Simulation summary

At the PET-OMat-S (machine-learned potential) level, Si substituting for As in ScPd4As2 in P42/mnm (1 in 8) shows a substitutional energy of -0.66 eV.
According to r²SCAN+rVV10, a Ge-on-Zn substitution (Ge_Zn) in kesterite Cu2ZnSnS4 (substitution level 1/4) has a substitutional energy of 2.59 eV.